Ti(cyclo[CCHCHCHCH]) adsorbed on Al-terminated Al3Ti(110) by rev-vdW-DF2 → shortest bond from adsorbate Ti to surface Ti 2.58 Å, minimum adsorbate–surface Ti–Al distance 2.76 Å, minimum adsorbate–surface C–Al distance 2.00 Å, largest Ti-C bond length inside the adsorbate 2.41 Å, longest C–C bond in the adsorbed species 1.45 Å
TiCp adsorbed on Al-terminated γ-TiAl(110) by rev-vdW-DF2 → shortest bond from adsorbate Ti to surface Ti 2.63 Å, minimum adsorbate–surface Ti–Al distance 2.78 Å, largest Ti-C bond length inside the adsorbate 2.38 Å, longest C–C bond in the adsorbed species 1.43 Å